{"formula": "antiperovskite AlSc3C", "sg": "No. 221", "xc": "r²SCAN", "mass density [g/cm3]": 3.16, "E_compound − E_competing phases [meV per atom]": -144, "D(EF) [per eV per atom]": 0.09}
{"formula": "KCuH2", "sg": "R-3m", "xc": "r2SCAN+rVV10", "cell volume per atom [A^3/atom]": 20}
{"formula": "CsI2F", "sg": "No. 123", "xc": "r2SCAN+rVV10", "main component Vzz of the iodine EFG tensor [10²¹ V/m²]": 129.95, "EFG asymmetry parameter η at I": 0.00, "highest ¹²⁷I NQR frequency [MHz]": 648.5}
{"formula": "Be23Hf6", "sg": "No. 225", "xc": "r²SCAN", "cell volume per atom [A^3/atom]": 11}
{"formula": "CaGe2As2S2", "sg": "P-3m1", "xc": "HSE06 with spin-orbit coupling where it matters", "electron effective mass m* [m₀]": 0.10}
{"formula": "Bi2O2BrCl3", "sg": "No. 11", "xc": "r2SCAN+rVV10", "main component Vzz of the bromine EFG tensor [10²¹ V/m²]": 117.35, "EFG asymmetry parameter η at Br": 0.06, "NQR transition frequency ν(⁷⁹Br) [MHz]": 438.2, "⁷⁹Br nuclear quadrupole coupling constant [MHz]": 875.9}
{"formula": "Ti2CS MAX phase", "xc": "LDA", "TDDFT reflectance at 58.4 nm [%]": 26.7, "TDDFT reflectance at 30.4 nm [%]": 2.38, "attenuation length at a wavelength of 58.4 nm from time-dependent DFT [nm]": 8.8, "attenuation length at a wavelength of 30.4 nm from time-dependent DFT [nm]": 7.8}
{"formula": "SnInNi3S2", "sg": "No. 166", "xc": "isotropic Eliashberg theory in PBEsol", "isotropic Eliashberg Tc [K]": 0.0}
{"formula": "AcLaC4", "sg": "No. 12", "xc": "PBEsol, quasi-harmonic to first order", "linear thermal expansivity α averaged from 300 K to 1000 K using the PBEsol functional [ppm/°C]": 10.7, "αL (directional mean, 300 K, PBEsol) [ppm/°C]": 9.8, "average Grüneisen parameter at 300 K (PBEsol)": 1.42}
{"formula": "EuRu4P12", "sg": "Im-3", "xc": "r²SCAN", "formation energy [eV/atom]": -0.7}
{"formula": "HgXe3", "sg": "No. 194", "xc": "HSE06", "calculated energy gap [eV]": 5.0}
{"formula": "Ca7Mg5Te4O24", "sg": "P2", "xc": "r²SCAN", "remark": "without LO-TO splitting", "highest Γ-point phonon frequency [1/cm]": 761}
{"formula": "NaLuTe2", "sg": "R-3m", "xc": "r2SCAN+rVV10", "cell volume per atom [A^3/atom]": 30}
{"formula": "CaAsO2Cl", "sg": "No. 11", "xc": "r2SCAN with independent particles and HSE06's gap, where absorption reaches 1 per μm", "remark": "by direct transitions alone, 0.64 eV above the indirect gap", "optical absorption edge taken at α = 1 μm⁻¹ [eV]": 5.42}
{"formula": "SnAlK", "sg": "No. 62", "xc": "r²SCAN", "formation energy [eV/atom]": -0.2}
{"formula": "Ga5NiSc", "sg": "No. 123", "xc": "r2SCAN+rVV10", "formation energy [eV/atom]": -0.5}
{"formula": "AsTeI", "sg": "P21/m", "xc": "r2SCAN+D4", "electron effective mass m* [m₀]": 0.32}
{"formula": "yavapaiite-type BaGe(PO4)2", "sg": "C2/m", "xc": "LDA", "calculated energy gap [eV]": 4.8}
{"formula": "TiYO2N", "sg": "No. 194", "xc": "HSE06", "calculated energy gap [eV]": 2.1}
{"formula": "PdCoMnTi", "sg": "No. 216", "xc": "r²SCAN", "mass density [g/cm3]": 7.87, "E_compound − E_competing phases [meV per atom]": 108, "cohesion energy [eV/atom]": 4.55, "D(EF) [per eV per atom]": 0.68}
{"formula": "TlPdCsAs2", "sg": "No. 51", "xc": "r²SCAN", "magnetic moment [μB per atom]": 0.0}
{"formula": "Sn2Ru2Ba", "sg": "No. 70", "xc": "r²SCAN", "average 400–700 nm optical absorption per particle volume for a small spherical nanoparticle in water [μm² per μm³]": 19.6}
{"formula": "tetragonal YLiO2", "xc": "PBEsol", "low-frequency dielectric constant": 30}
{"formula": "CsBrF2", "sg": "I4/mcm", "xc": "r2SCAN+rVV10", "mass density [g/cm3]": 4.37, "cohesion energy [eV/atom]": 2.91}